YAg6F12 [R-3]
functional: DFT-r2SCAN
electrons per atom (filled shells, Ag 4d): 9.6
band centre from the Fermi level (filled shells, Ag 4d): -2.01 eV
electrons per atom (filled shells, Y 4d): 1.0
band centre from the Fermi level (filled shells, Y 4d): -4.56 eV
electrons per atom (filled shells, F 2p): 5.6
band centre from the Fermi level (filled shells, F 2p): -4.05 eV

TlCaGeBr5 [C2/c]
functional: r2SCAN+rVV10
electrons per atom (filled shells, Br 4p): 5.5
band centre from the valence band top (filled shells, Br 4p): -2.00 eV

Nb4CoSi [P4/mcc]
functional: DFT-r2SCAN
electrons per atom (filled shells, Nb 4d): 4.2
band centre from the Fermi level (filled shells, Nb 4d): -2.09 eV
electrons per atom (filled shells, Co 3d): 7.8
band centre from the Fermi level (filled shells, Co 3d): -2.16 eV
electrons per atom (filled shells, Si 3p): 2.9
band centre from the Fermi level (filled shells, Si 3p): -3.72 eV

LaTaON2 [P21/c]
functional: DFT-r2SCAN
electrons per atom (filled shells, O 2p): 4.9
band centre from the valence band top (filled shells, O 2p): -3.83 eV
electrons per atom (filled shells, N 2p): 4.1
band centre from the valence band top (filled shells, N 2p): -2.46 eV

Sr2Pd3CuGe4 [P-4m2]
functional: DFT-r2SCAN
electrons per atom (filled shells, Ge 4p): 3.2
band centre from the Fermi level (filled shells, Ge 4p): -2.98 eV

Sc6SnAs3P2 [C2/m]
functional: DFT-r2SCAN
electrons per atom (filled shells, As 4s): 1.6
band centre from the Fermi level (filled shells, As 4s): -10.64 eV
electrons per atom (filled shells, As 4p): 4.0
band centre from the Fermi level (filled shells, As 4p): -2.55 eV
electrons per atom (filled shells, P 3p): 4.1
band centre from the Fermi level (filled shells, P 3p): -2.65 eV

LaAc4N5 [I4]
functional: DFT-r2SCAN
electrons per atom (filled shells, La 5d): 1.5
band centre from the valence band top (filled shells, La 5d): -1.98 eV
electrons per atom (filled shells, La 4f): 0.2
band centre from the valence band top (filled shells, La 4f): -1.52 eV
electrons per atom (filled shells, Ac 6d): 1.4
band centre from the valence band top (filled shells, Ac 6d): -2.00 eV

SrB2O(OH)6·2H2O [P-1]
functional: r2SCAN+rVV10
electrons per atom (filled shells, H 1s): 0.4
band centre from the valence band top (filled shells, H 1s): -6.29 eV
electrons per atom (filled shells, B 2p): 1.1
band centre from the valence band top (filled shells, B 2p): -5.10 eV
electrons per atom (filled shells, O 2p): 5.0
band centre from the valence band top (filled shells, O 2p): -2.99 eV

K3YTe2O9 [P6_3/mmc]
functional: DFT-r2SCAN
electrons per atom (filled shells, Te 5p): 1.3
band centre from the valence band top (filled shells, Te 5p): -5.07 eV
electrons per atom (filled shells, O 2p): 5.0
band centre from the valence band top (filled shells, O 2p): -2.11 eV

Nb2InC MAX phase
functional: DFT-r2SCAN
electrons per atom (filled shells, Nb 4d): 4.1
band centre from the Fermi level (filled shells, Nb 4d): -3.14 eV
electrons per atom (filled shells, In 5s): 1.1
band centre from the Fermi level (filled shells, In 5s): -6.04 eV
electrons per atom (filled shells, In 5p): 2.1
band centre from the Fermi level (filled shells, In 5p): -3.31 eV

C13H19NO2 [P-1]
functional: r2SCAN+rVV10
electrons per atom (filled shells, C 2p): 2.9
band centre from the valence band top (filled shells, C 2p): -5.37 eV
electrons per atom (filled shells, H 1s): 0.7
band centre from the valence band top (filled shells, H 1s): -5.63 eV
electrons per atom (filled shells, O 2p): 4.6
band centre from the valence band top (filled shells, O 2p): -3.81 eV

C16H9NO2S [P-1]
functional: r2SCAN+rVV10
electrons per atom (filled shells, N 2p): 3.6
band centre from the valence band top (filled shells, N 2p): -4.04 eV
electrons per atom (filled shells, S 3p): 3.8
band centre from the valence band top (filled shells, S 3p): -3.84 eV

C18H16N2S2 [P2_1/c]
functional: r2SCAN+rVV10
electrons per atom (filled shells, S 3p): 3.9
band centre from the valence band top (filled shells, S 3p): -2.60 eV

RbI2Br4 [Fddd]
functional: r2SCAN+rVV10
electrons per atom (filled shells, Rb 4p): 6.0
band centre from the Fermi level (filled shells, Rb 4p): -10.23 eV
electrons per atom (filled shells, I 5p): 4.7
band centre from the Fermi level (filled shells, I 5p): -2.33 eV
electrons per atom (filled shells, Br 4p): 5.4
band centre from the Fermi level (filled shells, Br 4p): -2.11 eV

RaMnOsO6 [C2]
functional: r2SCAN+U
electrons per atom (filled shells, Mn 3d): 4.8
band centre from the valence band top (filled shells, Mn 3d): -4.77 eV
electrons per atom (filled shells, Os 5d): 5.0
band centre from the valence band top (filled shells, Os 5d): -5.31 eV
electrons per atom (filled shells, O 2p): 4.9
band centre from the valence band top (filled shells, O 2p): -3.98 eV

NaMo(SO4)2 [P-3]
functional: r2SCAN+U
electrons per atom (filled shells, Mo 4d): 4.0
band centre from the valence band top (filled shells, Mo 4d): -2.69 eV
electrons per atom (filled shells, S 3p): 1.2
band centre from the valence band top (filled shells, S 3p): -7.29 eV
electrons per atom (filled shells, O 2p): 4.9
band centre from the valence band top (filled shells, O 2p): -4.05 eV

WFeNi14 [P4/mmm]
functional: DFT-r2SCAN
electrons per atom (filled shells, W 5d): 5.1
band centre from the Fermi level (filled shells, W 5d): -3.82 eV
electrons per atom (filled shells, Fe 3d): 6.5
band centre from the Fermi level (filled shells, Fe 3d): -3.79 eV
electrons per atom (filled shells, Ni 3d): 8.8
band centre from the Fermi level (filled shells, Ni 3d): -2.30 eV

LuThPt2 [Amm2]
functional: DFT-r2SCAN
electrons per atom (filled shells, Th 5f): 0.6
band centre from the Fermi level (filled shells, Th 5f): -2.52 eV
electrons per atom (filled shells, Pt 5d): 8.9
band centre from the Fermi level (filled shells, Pt 5d): -3.78 eV

MgPdPt [Pm]
functional: DFT-r2SCAN
electrons per atom (filled shells, Pd 4d): 9.5
band centre from the Fermi level (filled shells, Pd 4d): -2.88 eV
electrons per atom (filled shells, Pt 5d): 9.2
band centre from the Fermi level (filled shells, Pt 5d): -3.09 eV

LaCoN3 [P-1]
functional: DFT-r2SCAN
electrons per atom (filled shells, La 5d): 1.5
band centre from the valence band top (filled shells, La 5d): -3.38 eV
electrons per atom (filled shells, La 4f): 0.2
band centre from the valence band top (filled shells, La 4f): -2.27 eV
electrons per atom (filled shells, Co 3d): 7.5
band centre from the valence band top (filled shells, Co 3d): -2.02 eV

Ba3YPtRuO9 [C2/m]
functional: DFT-r2SCAN
electrons per atom (filled shells, Ba 5p): 5.9
band centre from the valence band top (filled shells, Ba 5p): -11.71 eV
electrons per atom (filled shells, Y 4d): 1.4
band centre from the valence band top (filled shells, Y 4d): -3.46 eV
electrons per atom (filled shells, Pt 5d): 7.6
band centre from the valence band top (filled shells, Pt 5d): -3.88 eV

C12H20CuN12Na2O18 [P-1]
functional: r2SCAN+rVV10
electrons per atom (filled shells, Cu 3d): 9.2
band centre from the valence band top (filled shells, Cu 3d): -2.14 eV
electrons per atom (filled shells, C 2p): 1.7
band centre from the valence band top (filled shells, C 2p): -7.16 eV
electrons per atom (filled shells, O 2p): 4.8
band centre from the valence band top (filled shells, O 2p): -3.77 eV

Na2C6O4Br2·4H2O [P-1]
functional: r2SCAN+rVV10
electrons per atom (filled shells, H 1s): 0.4
band centre from the valence band top (filled shells, H 1s): -7.91 eV
electrons per atom (filled shells, C 2p): 2.2
band centre from the valence band top (filled shells, C 2p): -5.71 eV
electrons per atom (filled shells, O 2p): 4.8
band centre from the valence band top (filled shells, O 2p): -4.43 eV

C13H14N6O2 [P-1]
functional: r2SCAN+rVV10
electrons per atom (filled shells, C 2p): 2.7
band centre from the valence band top (filled shells, C 2p): -5.17 eV
electrons per atom (filled shells, H 1s): 0.7
band centre from the valence band top (filled shells, H 1s): -5.57 eV
electrons per atom (filled shells, O 2p): 4.5
band centre from the valence band top (filled shells, O 2p): -3.85 eV